Simulation summary

## InGaZnO4 (amorphous, low density, 5.53 g/cm³), O atom (bonded to 1 In, 1 Ga and 2 Zn; 3.28 Å from the defect) at an O vacancy holding one H (charge -1; as H on metal; the missing O was bonded to 2 In and 1 Zn; nearest metals Zn at 1.7 Å, In at 1.7 Å, In at 2.3 Å, Zn at 3.2 Å and In at 3.3 Å)
HSE06 on r²SCAN geometries results
remark: such values missed their lab check; a learned potential made the glass; metals trap two of the electrons, and in HSE06 such forms are almost never as stable as charge +1
¹⁷O C_Q: 2.45 MHz